The reaction O-SiH(NMe2)2* + NH2 → O-Si(NMe2)2* + NH3 (hydrogen abstraction by a radical; following O-H* + SiH(NMe2)3 → O-SiH(NMe2)2* + HNMe2; the grafted Si is bonded to one O of the surface) on α-cristobalite SiO2(101) with 4.9 single silanols per nm² (1.63 nm² cell) was studied in HSE06-D3(BJ)//r²SCAN+rVV10 (remark: not checked against measurements; depends by tenths of an eV on whether the radical is hydrogen-bonded; depends on whether the radical takes a hydrogen bond), where its forward barrier from the adsorbed state equals 0.05 eV, its ΔETS (vs. separated reactants) equals -0.28 eV, its Ea,rev (from adsorbed products) equals 1.02 eV and its overall activation energy (maximum energy increase from any state to any later state, including desorption) equals 0.58 eV.
The reaction GeH3CH3(g) → GeH2CH3* + H* (dissociative adsorption) at two bonded surface atoms (bare Si and bare Si) on otherwise H-covered Si(110) (1.25 nm² cell) was studied in HSE06-D3(BJ)//r²SCAN+rVV10 (remark: r2SCAN+rVV10 missed its lab check on barriers), where its Ea (relative to the adsorbed state) equals 0.41 eV, its energy of the transition state above the separated reactants equals -0.25 eV, its reverse reaction barrier equals 2.29 eV and its Ea,overall (largest energy increase from any state to a later one) equals 0.41 eV.